Calculated properties

We ran HSE06 on r2SCAN geometries on an extra Ca atom in amorphous hydrogenated SiC (SiC:H) containing 42% H (in charge state 0, mean value across supercells) (remark: not checked against measurements; the glass is a bond-switching model; a lower path may be missing) and found that its migration barrier over 10 Å from the lowest-energy site is 2.77 eV. We ran r2SCAN on PBEsol geometries on Al randomly substituted for Ru in Ru2Al3 in I4/mmm, tetragonal (3.0 defects per 100 lattice sites, i.e. 8% of the Ru sublattice) and found that its density of states at the Fermi level is 0.26 states/(eV atom). When the reaction [C6H4N3]* + Ru(EtCp)2 → EtCp* + [C6H4N3]Ru(EtCp) (Ru(EtCp)2 = bis(ethylcyclopentadienyl)ruthenium) at a full inhibitor layer of benzotriazole (bound by benzotriazole + OH* → C6H4N3* + H2O; 2.1 per nm²), less one molecule per cell, on amorphous SiO2 surface bearing 4.1 OH groups per nm² (lateral cell area 1.45 nm², under 10 Pa of gas) is calculated with transition-state theory on r2SCAN+rVV10 (remark: not checked against measurements; from a constrained structure, not a true saddle; one patch of a glass that a learned potential made; the reference layer relaxed to a lower form; the separated products may be too high; the slab has a lower form; with estimated vibrations), the log10 of the site-normalized net reaction rate in s⁻¹ at 150 °C, with competing channels neglected is -29.4, the log10 of the site-normalized net reaction rate in s⁻¹ at 250 °C, with competing channels neglected is -23.2 and the log10 of the site-normalized net reaction rate in s⁻¹ at 350 °C, with competing channels neglected is -18.9. When the reaction GeH4(g) → GeH3* + H* (dissociative adsorption) at the two atoms of one dimer (bare Ge and bare Ge) on clean 2×1-reconstructed Si(001) with two top layers of Ge (surface supercell of 2.36 nm²) is calculated with transition-state theory on rev-vdW-DF2//r2SCAN+rVV10 (remark: r2SCAN+rVV10 missed its lab check on barriers), the log10 r (r in s⁻¹ per free site), from the gas phase at 1 Torr and 400 °C is -0.6, the log10 r (r in s⁻¹ per free site), from the gas phase at 1 Torr and 600 °C is 0.4, the log10 r (r in s⁻¹ per free site), from the gas phase at 1 Torr and 800 °C is 1.0, the log10 r (r in s⁻¹ per free site), from the gas phase at 1 Torr and 1000 °C is 1.4, the log10(k/s⁻¹) from the adsorbed state at 400 °C is 6.8 and the log10(k/s⁻¹) from the adsorbed state at 600 °C is 8.0. When a single La impurity atom in H-free SiOC glass with 9% C (average of the lowest-energy sites of the cells) is calculated with DD-PBE0 on r2SCAN geometries (remark: not checked against measurements; the glass is a bond-switching model), the (0/+) thermodynamic transition level above the valence band edge is 5.78 eV. We ran HSE06 (partly with r2SCAN force constants) + T-matrix and Boltzmann transport on a substitutional Mg impurity at the Al site (MgAl) in zincblende AlP in F-43m, cubic (q = -1, without phonon-carrier scattering) (remark: the same calculation in r2SCAN missed its lab check on dopants that give free carriers; the defect's scattering is probably a little low) and found that its κ_ph (T = 300 K, n_def = 1 × 10¹⁷ cm⁻³) is 105 W/m·K, its k_L (300 K, defect conc. 1e18 cm⁻³) is 105 W/m·K, its κ_lat(300 K) at a defect concentration of 1×10¹⁹ cm⁻³ is 99.8 W/m·K, its k_ph (300 K, defect conc. 1e20 cm⁻³) is 74.9 W/m·K and its lattice thermal conductivity κ_L (300 K, 1e21 defects/cm³) is 36.2 W/m·K. We ran r2SCAN+rVV10 on the etch step CH3F(g) → CH3 (on 1 N) + F (on 1 Al) (CH3F breaking its C-F bond) on bare AlN(10-10) (0.93 nm² cell) and found that its highest occupied orbital energy of the initial slab on the absolute vacuum scale is -5.85 eV, its E_LUMO (slab, before reaction, vs. vacuum) is -2.73 eV and its change in the slab's outward dipole per simulation cell on going from the unreacted surface to the saddle point is 0.31 e Å. When the gas-phase dissociative electron attachment e⁻ + AlBr3(thf) → AlBr2(thf)⁻ + Br (thf: tetrahydrofuran) is calculated with r2SCAN-D4//ωB97X-D3(BJ) (remark: not checked against measurements), the thermodynamic threshold (T = 0 K) is 3.21 eV. We ran RPBE//rev-vdW-DF2 on the reaction Al(CH3CH(CH2)CH3)(Cp)* → Al(Cp)* + CH3CH(CH2)CH3* on Al/Co-terminated CoAl(110) (remark: this method puts whole depositions too far uphill; the program warned about an electronic state) and found that its ΔE_rxn (species adsorbed separately) is -0.07 eV. When the reaction Hf-N + H2O → Hf-OH + H-N of one molecule with one Hf-N bond in non-crystalline Hf2Si2O5N2 (at one 2.08 Å bond picked for a low transition state and for a low product, with the attacked Hf bonded to 3 N and 2 O, and the leaving N to 1 Si and 2 Hf at angles of 97° and 117° to the bond) is calculated with r2SCAN on r2SCAN+rVV10 geometries (remark: barely checked against measurements; a learned potential made the glass; other bonds change too; probably about 0.2 eV too low, to judge by coupled cluster on molecules; the search is unsure in glasses with a metal; the attacked bond doesn't fully break), the TS energy (relative to the isolated molecule and bare glass) is -0.44 eV. We ran PBEsol on P solute at the Cu(111)∥bcc-Ta(110) CSL interface (area per solute 0.78 nm², surface cell ratio 14:10, relative rotation 10.2°, residual Ta strain 3.1% / -2.7%) (remark: not checked against measurements; an idealized interface, with no sites tried inside the Ta) and found that its E_seg at the most favorable segregation site, relative to a substitutional site in bulk Cu (negative if bound) is -0.66 eV. We ran r2SCAN on a Ga atom (bonded to 5 O; 3.03 Å from the defect) at interstitial H (charge -1; as H on metal; nearest metals Ga at 1.6 Å, In at 2.5 Å, Ga at 3.0 Å, Ga at 3.2 Å and Ga at 3.5 Å) in amorphous In-Ga oxide (In:Ga = 1:5) (remark: such values missed their lab check; a learned potential made the glass; usually not the lowest form at this charge) and found that its ⁷¹Ga C_Q is 22.2 MHz and its η_Q is 0.55. When the first intermediate for Ge-O bond breaking with aqueous HF2⁻ as the etching species (GeO2 represented by the GeCl2(OH)-OGeH3 cluster) (3 further explicit waters, etchant at 1 mol/L, associative path; at this point: adduct) is calculated with ωB97M-V/SMD//B3LYP-D4, the Ge(central)–O(leaving) Wiberg index is 0.74, the partial charge on the central Ge from IAO population analysis is 1.48 e, the charge of the departing O atom in the intrinsic atomic orbital basis is -0.90 e and the Ge-F WBO (newly formed bond) is 0.47. We ran HSE06+rVV10 on r2SCAN+rVV10 geometries on one Rh atom on defect-free freestanding single-layer GaS (adsorption geometry, 64-atom sheet under periodic boundary conditions) and found that its highest occupied level relative to vacuum on the atom side is -5.98 eV and its LUMO energy referenced to vacuum at the atom-bearing face is -4.11 eV. We ran PBE0-D3(BJ)//ωB97X-D3(BJ) on the gas-phase dissociative electron attachment e⁻ + Hnacnac → nacnac⁻ + H (parent molecule: N,N'-dimethyl-2,4-pentanediimine (enamine), nacnac: the neutral radical of the N,N'-dimethyl-2,4-pentanediiminato ligand) (remark: not checked against measurements) and found that its thermodynamic threshold (T = 0 K) is 2.16 eV. We ran r2SCAN+rVV10 on the reaction Si-H* + BCl3 → Si-BCl2* + HCl (ligand exchange on a hydrogen-ended surface) on Si(111), with one H on each top Si atom (1.15 nm² cell) (remark: its k-points omit Γ, so the gap may be too wide) and found that its top of the slab's occupied states referenced to vacuum before the step is -5.05 eV, its pre-reaction slab LUMO (vs. vacuum) is -3.62 eV and its highest occupied level of the slab relative to the vacuum level after the reaction and removal of any gaseous product is -5.16 eV.